Simulation summary

When Ni2Cu intermetallic (#164) is calculated with PBEsol, the density of electronic states g(E) within roughly 0.2 eV on either side of the Fermi level is 1.348 states/eV per atom, the average band velocity magnitude at EF is 2.474 10⁵ m/s, the degree of spin polarisation around EF is -67.90 %, the max. atomic spin moment ms is 0.447 Bohr magnetons, the E_MCA (positive: easy axis, negative: easy plane) is -0.069 meV/atom and the uniaxial magnetocrystalline anisotropy constant Ku (positive for easy axis) is -1.034 MJ/m³.

We ran PBEsol on Ni3Fe3Cu2 intermetallic (#65) and found that its net spin moment is 1.24 μ_B/atom.

When Ge6Si5Sn3 (#160) is calculated with HSE06, the theoretical direct band gap is 0.286 eV.

We ran r2SCAN on NbCo4Al3 intermetallic (#139) ((001) in-plane biaxial strain of -1%) and found that its a-axis lattice constant is 4.061 angstrom, its lattice parameter c is 11.71 angstrom, its ρ is 7.043 g cm⁻³, its mean NN distance is 2.484 angstrom, its min. Nb–1NN distance is 2.520 angstrom and its longest Nb bond length in the first coordination shell is 2.520 angstrom.